DFT results

r2SCAN meta-GGA gives Fe2Co2Pd3 [R3m] a magnetic moment per atom of 1.5 μB/atom.

rev-vdW-DF2 predicts that trigonal Sn₃V₂S₆Se₄ [P3m1, #156] has a magnetic moment per atom of 0.1 μB/atom.

DFT-LDA predicts that NaCl-type NpS has a magnetic moment per atom of 1.8 μB/atom.

HSE06 hybrid DFT predicts that Ca2MgRhO6 [R-3] (-1.2% biaxial strain in the (0001) plane) (remark: not the ground state) has a magnetic moment per atom of 0.3 μB/atom.

GGA-PBEsol gives hexagonal Ni₃Cr [P6₃/mmc, #194] (remark: not the ground state) a magnetic moment per atom of 0.5 μB/atom.

r2SCAN meta-GGA gives B2 AlFe (+1.6% biaxial strain parallel to (111), zero out-of-plane strain) (remark: doubtful: the cell's symmetry or starting geometry may have kept it from a lower structure) a magnetic moment per atom of 1.1 μB/atom.

GGA-PBEsol gives orthorhombic Pd₆CuMn₂ [Fmmm, #69] a magnetic moment per atom of 1.0 μB/atom.

DD-RSH-CAM gives Sr3Fe3Si2NbO14 [P321] (spins parallel) a magnetic moment per atom of 0.7 μB/atom.

LDA+U predicts that trigonal SnCuF₆ [P3̄1c, #163] has a magnetic moment per atom of 0.1 μB/atom.

HSE06 hybrid DFT predicts that orthorhombic CuCo₅Ni₂ [Cmmm, #65] (constrained to the Pt₂Co₅Cu lattice) has a magnetic moment per atom of 1.5 μB/atom.

MN15-L gives cubic Cr₅Ti₃ [Im3̄m, #229] (constrained to the V₃Cr₅ lattice) (remark: doubtful) a magnetic moment per atom of 0.6 μB/atom.

HSE06 hybrid DFT gives hexagonal SnMn₃ [P6₃/mmc, #194] (at 6 GPa) a magnetic moment per atom of 2.6 μB/atom.

GGA-PBEsol predicts that tetragonal GaMnSm [P4/nmm, #129] has a magnetic moment per atom of 2.9 μB/atom.

GGA-PBEsol predicts that Ni12AlAgCu2 [P-1] (+3% biaxial strain in the (010) plane) has a magnetic moment per atom of 0.3 μB/atom.

r2SCAN meta-GGA gives trigonal VLiCs₂I₆ [P3̄m1, #164] a magnetic moment per atom of 0.2 μB/atom.

GGA-PBEsol gives ZrRhPdCo [Pmmm] a magnetic moment per atom of 0.4 μB/atom.